DFT results

optB88-vdW predicts that MgZn4SSe4 [I-4m2] (+1% uniaxial strain along [001]) has a V/N of 23 Å³ per atom. HSE12s gives Ti2Pt2GeSi [P-4m2] a calculated band gap Eg of 1.6 eV. PBEsol predicts that the vanadium tantalum germanide VTaGe4 [C2/m] (external pressure of 5 GPa) has a V/N of 15 Å³ per atom. PBEsol gives SiSn [R-3m] (remark: without LO-TO splitting) a maximum zone-center phonon frequency (no LO-TO splitting) of 447 cm-1. PBEsol predicts that Pd4Mo [R-3m] has a calculated band gap Eg of 0.0 eV. PBEsol gives Ca5TeSe4 [Immm] (external pressure of 0.5 GPa) a softest optical mode frequency at q = 0 (negative if unstable) of 65.57 cm-1, an average ε∞ of 6.116 and an isotropically averaged refractive index n(λ → ∞) of 2.473. AM05 predicts that Pb3S2BrCl [Cm] has a conduction-band effective mass of 0.31 m₀. HSE06 gives GeIBr [Pmn21] a calculated direct gap Eg,dir of 2.450 eV. HSE06 predicts that the radium nitride RaN2 [C2/c] has a softest optical mode frequency at q = 0 (negative if unstable) of 59.49 cm-1. SevenNet-0 (machine-learned potential) gives Au2Ga2SSe3 [C2] (remark: without LO-TO splitting) a maximum zone-center phonon frequency (no LO-TO splitting) of 263 cm-1. PET-OMat-S (machine-learned potential) gives the lanthanum gold zinc silicide LaAuZn2Si [Imm2] a softest optical mode frequency at q = 0 (negative if unstable) of 62.34 cm-1. PBEsol gives Pb3Sn2Se2Te3 [R3m] a heat of formation of -0.4 eV per atom.